DFT results

Crystal & Theory & Remark & Result \\
\hline
P4/nmm AgLaOS(001) on Pnma BaCu2S2(100) & r2SCAN+rVV10 & - & work of separation 1.56 J/m²; shortest distance across 2.17 Å; interface dipole -1.03 eV \\
P-4m2 HgCdTe2(100) [zincblende (110)] on F-43m CdTe(110), fit 2 & HSE06 & not checked against measurements & valence offset (film less substrate) 0.19 eV; conduction offset (film less substrate) -0.65 eV \\
Ni(111) deposited on SrO-terminated SrTiO3(001) & r2SCAN+rVV10 & this method failed a lab check: a work of adhesion's change between two substrates & work of separation 1.03 J/m²; work of adhesion (at most twice the metal's surface energy) 1.03 J/m²; contact angle 126 degrees \\
MoGe2(101) (Pnma) on a NbFeSb(110) (F-43m) substrate & r2SCAN+rVV10 & this method failed a lab check: work of separation & work of separation 2.92 J/m² \\
ScAl3 contact to Si(001) & r²SCAN & - & interface energy 1.00 J/m² \\
Ir(001) deposited on NaTaO3(001) & r2SCAN+rVV10 with HSE06 band edges & - & electron barrier 0.95 eV \\
Au(100) (Fm-3m) deposited on CoF2(110) (P4_2/mnm) & r2SCAN+rVV10 with HSE06 band edges & this method failed a lab check: a barrier's change between two metals on one substrate & electron barrier 2.70 eV; hole barrier 2.26 eV \\
ZrB2(10-11) (P6/mmm) on a Si2N2O(010) (Cmc2_1) substrate & r2SCAN+rVV10 & - & shortest distance across 1.57 Å; interface dipole -0.50 eV \\
RhBi2 contact to ZnO(0001) & r2SCAN with HSE06 band edges & this method failed its lab check & electron barrier -0.66 eV; hole barrier 3.16 eV \\
Os(0001) deposited on LiNbO3(11−20) & r2SCAN+rVV10 with HSE06 band edges & - & electron barrier 1.38 eV \\
InSb(110) (F-43m) on a BaTiO3(010) (Amm2) substrate & r2SCAN+rVV10 & - & work of separation 0.60 J/m²; shortest distance across 2.14 Å; interface dipole 0.65 eV \\
La2O3(0001) (P-3m1) on a Fe(111) (Im-3m) substrate & r2SCAN+rVV10 & this method missed its lab check & electronic permittivity of the film along the normal 4.43 \\